DFT results

TiMo2Al (F-43m) was studied in EAM (force field), where its shear modulus (Hill average) equals 51.84 GPa, its Young's modulus (Hill average) equals 138.1 GPa, its elastic constant C11 equals 183.4 GPa, its elastic constant C12 equals 113.7 GPa, its elastic constant C44 equals 67.63 GPa and its Poisson's ratio (Hill average) equals 0.332.

Within LDA, LaKS2 (#194) is found to have a shear modulus (Hill average) of 24.83 GPa, a Young's modulus (Hill average) of 62.82 GPa, an elastic constant C11 of 87.21 GPa, an elastic constant C12 of 31.69 GPa and an elastic constant C13 of 25.82 GPa.

Ir6WZr (#123) was studied in PET-OMat-S (machine-learned potential), where its shear modulus (Hill average) equals 191.7 GPa, its Young's modulus (Hill average) equals 473.0 GPa, its elastic constant C11 equals 555.9 GPa, its elastic constant C12 equals 114.7 GPa, its elastic constant C13 equals 206.3 GPa and its elastic constant C33 equals 499.1 GPa.

Within PBEsol, TlKRb2I4 (#10) is found to have a shear modulus (Hill average) of 5.79 GPa, a Young's modulus (Hill average) of 15.10 GPa, a Poisson's ratio (Hill average) of 0.305, a longitudinal speed of sound in a polycrystal of 2.207 km/s and a transverse speed of sound in a polycrystal of 1.169 km/s.